Calculations on an O atom (neighbours Ga at 1.85 Å (which has 5 O), Zn at 1.92 Å (4 O), Zn at 1.94 Å (4 O)) in amorphous multicomponent oxide with In, Ga and Zn cations in a mole ratio of 1:3:2 (defect-free, quenched sample 3, 1 eV broadening, energy scale calibrated to ZnO's measured peak) with LAK with a full core hole on r2SCAN geometries (remark: not checked against measurements; a learned potential made the glass) yield a σ$_{peak}$ (O K-edge absorption, 1st of 3 peaks) of 1.23 Mb, an oxygen K-edge photoabsorption cross section at peak 2 of 3 of 0.47 Mb and a maximum cross-section of the 3rd of 3 peaks in the O K-edge absorption spectrum of 0.48 Mb.
With r2SCAN with half a core hole, we obtain for an O atom (neighbours Ga at 1.83 Å (which has 4 O), Zn at 1.95 Å (4 O), In at 2.21 Å (6 O), Zn at 2.26 Å (4 O); 2.95 Å from the defect) at an O vacancy (charge 0; the missing O was bonded to 1 In, 1 Ga and 1 Zn; nearest metals Ga at 1.6 Å, Zn at 1.8 Å, In at 2.0 Å, Zn at 3.4 Å and Ga at 3.5 Å) in amorphous multicomponent oxide with In, Ga and Zn cations in a mole ratio of 1:2:1 (1 eV broadening, energy scale calibrated to ZnO's measured peak) (remark: not checked against measurements; a learned potential made the glass) a σ$_{peak}$ (O K-edge absorption, 1st of 3 peaks) of 0.82 Mb, an oxygen K-edge photoabsorption cross section at peak 2 of 3 of 1.17 Mb and a maximum cross-section of the 3rd of 3 peaks in the O K-edge absorption spectrum of 0.40 Mb.
Calculations on an O atom (neighbours Ga at 2.00 Å (which has 5 O), In at 2.09 Å (5 O), In at 2.14 Å (6 O), In at 2.18 Å (5 O)) in amorphous In-Ga oxide (In:Ga = 3:1) (defect-free, quenched sample 1, 1 eV broadening, energy scale calibrated to ZnO's measured peak) with LAK with a full core hole on r2SCAN geometries (remark: not checked against measurements; a learned potential made the glass) yield a σ$_{peak}$ (O K-edge absorption, 1st of 3 peaks) of 0.83 Mb, an oxygen K-edge photoabsorption cross section at peak 2 of 3 of 0.67 Mb and a maximum cross-section of the 3rd of 3 peaks in the O K-edge absorption spectrum of 0.73 Mb.
With r2SCAN with half a core hole, we obtain for an O atom (neighbours Zn at 1.94 Å (which has 4 O), Ga at 1.96 Å (5 O), Zn at 2.03 Å (6 O), Zn at 2.07 Å (5 O)) in amorphous multicomponent oxide with In, Ga and Zn cations in a mole ratio of 2:1:2 (defect-free, quenched sample 3, 1 eV broadening, energy scale calibrated to ZnO's measured peak) (remark: not checked against measurements; a learned potential made the glass) a σ$_{peak}$ (O K-edge absorption, 1st of 2 peaks) of 1.20 Mb and an oxygen K-edge photoabsorption cross section at peak 2 of 2 of 0.96 Mb.
With LAK with a full core hole on r2SCAN geometries, we obtain for an O atom (neighbours Ga at 1.78 Å (which has 4 O), In at 2.05 Å (5 O)) in amorphous multicomponent oxide with In, Ga and Zn cations in a mole ratio of 4:2:3 (defect-free, quenched sample 4, 1 eV broadening, energy scale calibrated to ZnO's measured peak) (remark: not checked against measurements; a learned potential made the glass) a σ$_{peak}$ (O K-edge absorption, 1st of 4 peaks) of 1.02 Mb, an oxygen K-edge photoabsorption cross section at peak 2 of 4 of 0.74 Mb, a maximum cross-section of the 3rd of 4 peaks in the O K-edge absorption spectrum of 0.40 Mb and an O K-edge NEXAFS peak height (absolute cross section, 4th of 4 peaks) of 0.42 Mb.
With r2SCAN with a full core hole, we obtain for an O atom (of a hydroxyl; neighbours Zn at 2.09 Å (which has 4 O), Ga at 2.11 Å (5 O), In at 2.15 Å (5 O); H at 0.993 Å; 0.99 Å from the defect) at interstitial H (charge +1; as a hydroxyl; nearest metals Zn at 2.5 Å, In at 2.6 Å, Zn at 2.6 Å, Ga at 2.7 Å and Zn at 2.9 Å) in low-density amorphous structure of InGaZnO$_{4}$ at 5.53 grams per cubic centimetre (1 eV broadening, energy scale calibrated to ZnO's measured peak) (remark: not checked against measurements; a learned potential made the glass; the structure isn't a minimum in HSE06; includes a lasting rearrangement of the glass) a σ$_{peak}$ (O K-edge absorption, 1st of 3 peaks) of 0.75 Mb, an oxygen K-edge photoabsorption cross section at peak 2 of 3 of 1.41 Mb and a maximum cross-section of the 3rd of 3 peaks in the O K-edge absorption spectrum of 0.62 Mb.
Calculations on an O atom (neighbours Ga at 1.83 Å (which has 4 O), Zn at 1.91 Å (4 O), Zn at 1.94 Å (4 O), Zn at 2.50 Å (5 O)) in amorphous multicomponent oxide with In, Ga and Zn cations in a mole ratio of 1:1:2 (defect-free, quenched sample 1, rearranged to a lower form, 1 eV broadening, energy scale calibrated to ZnO's measured peak) with r2SCAN with a full core hole (remark: not checked against measurements; a learned potential made the glass) yield a σ$_{peak}$ (O K-edge absorption, 1st of 4 peaks) of 1.07 Mb, an oxygen K-edge photoabsorption cross section at peak 2 of 4 of 1.05 Mb, a maximum cross-section of the 3rd of 4 peaks in the O K-edge absorption spectrum of 0.39 Mb and an O K-edge NEXAFS peak height (absolute cross section, 4th of 4 peaks) of 0.38 Mb.
Calculations on an O atom (neighbours Ga at 1.87 Å (which has 4 O), Ga at 1.91 Å (6 O), In at 2.06 Å (6 O)) in In-Ga-O in the amorphous phase (In:Ga at. ratio 1:1) (defect-free, quenched sample 3, 1 eV broadening, energy scale calibrated to ZnO's measured peak) with r2SCAN with a full core hole (remark: not checked against measurements; a learned potential made the glass) yield a σ$_{peak}$ (O K-edge absorption, 1st of 3 peaks) of 1.06 Mb, an oxygen K-edge photoabsorption cross section at peak 2 of 3 of 0.79 Mb and a maximum cross-section of the 3rd of 3 peaks in the O K-edge absorption spectrum of 0.73 Mb.
Calculations on an O atom (neighbours Zn at 1.99 Å (which has 3 O), Zn at 2.02 Å (4 O), In at 2.13 Å (6 O), In at 2.30 Å (6 O)) in In-Zn-O in the amorphous phase (In:Zn at. ratio 1:3) (defect-free, quenched sample 4, 1 eV broadening, energy scale calibrated to ZnO's measured peak) with r2SCAN with half a core hole (remark: not checked against measurements; a learned potential made the glass) yield a σ$_{peak}$ (O K-edge absorption, 1st of 2 peaks) of 1.26 Mb and an oxygen K-edge photoabsorption cross section at peak 2 of 2 of 0.99 Mb.
Calculations on an O atom (neighbours Ga at 1.84 Å (which has 4 O), Ga at 1.87 Å (4 O), In at 2.09 Å (5 O)) in amorphous multicomponent oxide with In, Ga and Zn cations in a mole ratio of 1:3:6 (defect-free, quenched sample 2, 1 eV broadening, energy scale calibrated to ZnO's measured peak) with r2SCAN with half a core hole (remark: not checked against measurements; a learned potential made the glass) yield a σ$_{peak}$ (O K-edge absorption, 1st of 3 peaks) of 0.78 Mb, an oxygen K-edge photoabsorption cross section at peak 2 of 3 of 1.44 Mb and a maximum cross-section of the 3rd of 3 peaks in the O K-edge absorption spectrum of 0.39 Mb.
With r2SCAN with a full core hole, we obtain for an O atom (neighbours Zn at 1.89 Å (which has 4 O), In at 2.06 Å (6 O), In at 2.11 Å (5 O)) in amorphous In-Ga-Zn oxide (In:Ga:Zn = 3:1:2) (defect-free, quenched sample 1, 1 eV broadening, energy scale calibrated to ZnO's measured peak) (remark: not checked against measurements; a learned potential made the glass) a σ$_{peak}$ (O K-edge absorption, 1st of 2 peaks) of 0.71 Mb and an oxygen K-edge photoabsorption cross section at peak 2 of 2 of 0.94 Mb.
Calculations on an O atom (neighbours Ga at 1.87 Å (which has 4 O), Zn at 2.01 Å (4 O), In at 2.09 Å (5 O); 2.37 Å from the defect) at an O vacancy (charge +2; the missing O was bonded to 2 In and 1 Zn; nearest metals Zn at 2.1 Å, In at 2.4 Å, In at 2.4 Å, Zn at 3.0 Å and In at 3.3 Å) in amorphous multicomponent oxide with In, Ga and Zn cations in a mole ratio of 5:1:6 (1 eV broadening, energy scale calibrated to ZnO's measured peak) with LAK with a full core hole on r2SCAN geometries (remark: not checked against measurements; a learned potential made the glass; includes a lasting rearrangement of the glass) yield a σ$_{peak}$ (O K-edge absorption, 1st of 3 peaks) of 0.73 Mb, an oxygen K-edge photoabsorption cross section at peak 2 of 3 of 1.07 Mb and a maximum cross-section of the 3rd of 3 peaks in the O K-edge absorption spectrum of 0.43 Mb.
With r2SCAN with a full core hole, we obtain for the mean spectrum of 8 random O atoms in In-Zn-O in the amorphous phase (In:Zn at. ratio 1:1) (defect-free, quenched sample 2, 1 eV broadening, energy scale calibrated to ZnO's measured peak) (remark: not checked against measurements; a learned potential made the glass) a σ$_{peak}$ (O K-edge absorption, 1st of 2 peaks) of 0.87 Mb and an oxygen K-edge photoabsorption cross section at peak 2 of 2 of 0.79 Mb.
Calculations on the mean spectrum of 8 random O atoms in amorphous multicomponent oxide with In, Ga and Zn cations in a mole ratio of 2:2:1 (defect-free, quenched sample 2, 1 eV broadening, energy scale calibrated to ZnO's measured peak) with LAK with a full core hole on r2SCAN geometries (remark: not checked against measurements; a learned potential made the glass) yield a σ$_{peak}$ (O K-edge absorption, 1st of 2 peaks) of 0.88 Mb and an oxygen K-edge photoabsorption cross section at peak 2 of 2 of 0.82 Mb.
Calculations on an O atom (neighbours Zn at 1.88 Å (which has 4 O), Zn at 1.91 Å (4 O), In at 2.07 Å (5 O); 3.73 Å from the defect) at an O vacancy (charge 0; the missing O was bonded to 3 In; nearest metals In at 2.0 Å, Zn at 2.2 Å, In at 2.4 Å, In at 2.5 Å and In at 2.9 Å) in amorphous multicomponent oxide with In, Ga and Zn cations in a mole ratio of 5:1:3 (1 eV broadening, energy scale calibrated to ZnO's measured peak) with r2SCAN with half a core hole (remark: not checked against measurements; a learned potential made the glass; the structure isn't a minimum in HSE06; it may ionize in a larger cell) yield a σ$_{peak}$ (O K-edge absorption, 1st of 2 peaks) of 1.18 Mb and an oxygen K-edge photoabsorption cross section at peak 2 of 2 of 0.84 Mb.
Calculations on an O atom (of a hydroxyl; neighbours Ga at 1.86 Å (which has 5 O), Ga at 1.95 Å (5 O); H at 0.970 Å; 0.97 Å from the defect) at interstitial H (charge +1; as a hydroxyl; nearest metals Ga at 2.3 Å, Ga at 2.3 Å, Ga at 2.8 Å, Ga at 2.8 Å and Ga at 3.2 Å) in amorphous Ga2O3 (1 eV broadening, energy scale calibrated to ZnO's measured peak) with LAK with a full core hole on r2SCAN geometries (remark: not checked against measurements; a learned potential made the glass) yield a σ$_{peak}$ (O K-edge absorption, 1st of 2 peaks) of 1.51 Mb and an oxygen K-edge photoabsorption cross section at peak 2 of 2 of 1.19 Mb.
With r2SCAN with half a core hole, we obtain for an O atom (neighbours Ga at 1.90 Å (which has 6 O), Zn at 1.96 Å (5 O), In at 2.02 Å (5 O); 3.18 Å from the defect) at an O vacancy (charge +2; the missing O was bonded to 3 In and 1 Zn; nearest metals In at 2.4 Å, In at 2.6 Å, Zn at 2.6 Å, In at 2.7 Å and In at 3.3 Å) in amorphous multicomponent oxide with In, Ga and Zn cations in a mole ratio of 4:1:1 (1 eV broadening, energy scale calibrated to ZnO's measured peak) (remark: not checked against measurements; a learned potential made the glass) a σ$_{peak}$ (O K-edge absorption, 1st of 3 peaks) of 1.11 Mb, an oxygen K-edge photoabsorption cross section at peak 2 of 3 of 0.79 Mb and a maximum cross-section of the 3rd of 3 peaks in the O K-edge absorption spectrum of 0.83 Mb.
With r2SCAN with a full core hole, we obtain for an O atom (neighbours In at 2.10 Å (which has 5 O), In at 2.25 Å (6 O), In at 2.25 Å (6 O), In at 2.30 Å (6 O)) in In$_{2}$O$_{3}$ (amorphous) (defect-free, quenched sample 1, 1 eV broadening, energy scale calibrated to ZnO's measured peak) (remark: not checked against measurements; a learned potential made the glass) a σ$_{peak}$ (O K-edge absorption, 1st of 2 peaks) of 1.08 Mb and an oxygen K-edge photoabsorption cross section at peak 2 of 2 of 0.89 Mb.
With r2SCAN with half a core hole, we obtain for an O atom (neighbours In at 2.01 Å (which has 5 O), Ga at 2.04 Å (5 O), In at 2.12 Å (6 O), In at 2.20 Å (5 O)) in amorphous In-Ga-Zn oxide (In:Ga:Zn = 10:1:1) (defect-free, quenched sample 3, 1 eV broadening, energy scale calibrated to ZnO's measured peak) (remark: not checked against measurements; a learned potential made the glass) a σ$_{peak}$ (O K-edge absorption, 1st of 2 peaks) of 0.86 Mb and an oxygen K-edge photoabsorption cross section at peak 2 of 2 of 1.06 Mb.
Calculations on an O atom (neighbours Ga at 1.90 Å (which has 5 O), Zn at 1.91 Å (4 O), Zn at 2.12 Å (5 O), In at 2.16 Å (6 O)) in amorphous multicomponent oxide with In, Ga and Zn cations in a mole ratio of 3:1:1 (defect-free, quenched sample 1, 1 eV broadening, energy scale calibrated to ZnO's measured peak) with LAK with a full core hole on r2SCAN geometries (remark: not checked against measurements; a learned potential made the glass) yield a σ$_{peak}$ (O K-edge absorption, 1st of 2 peaks) of 1.29 Mb and an oxygen K-edge photoabsorption cross section at peak 2 of 2 of 0.61 Mb.
With LAK with a full core hole on r2SCAN geometries, we obtain for an O atom (neighbours Ga at 2.06 Å (which has 5 O), Zn at 2.09 Å (5 O), In at 2.11 Å (6 O), In at 2.23 Å (6 O)) in amorphous multicomponent oxide with In, Ga and Zn cations in a mole ratio of 2:1:1 (defect-free, quenched sample 2, rearranged to a lower form, 1 eV broadening, energy scale calibrated to ZnO's measured peak) (remark: not checked against measurements; a learned potential made the glass) a σ$_{peak}$ (O K-edge absorption, 1st of 3 peaks) of 0.92 Mb, an oxygen K-edge photoabsorption cross section at peak 2 of 3 of 0.86 Mb and a maximum cross-section of the 3rd of 3 peaks in the O K-edge absorption spectrum of 0.55 Mb.